{"compound": "Pb-In compound Pb2In", "space_group": "No. 139", "method": "PET-MAD-S 1.6 (machine-learned potential)", "formation energy [eV per atom]": 0.03}